{"compound": "monoclinic HfSn3S4Se4", "space_group": "Cm", "method": "HSEsol+SOC", "theoretical band gap [eV]": 1.00}
{"compound": "monoclinic Au3Ag2In", "space_group": "P2/m", "method": "hybrid DFT (HSE06)", "theoretical band gap [eV]": 0.00}